PBEsol gives Sb on Zn's site in ZnTe (space group F-43m) (charge +1) (remark: from a small supercell, whose images affect the defect strongly) an onsite force constant Φii of the antimony atom along any direction of 6.5 eV/Å².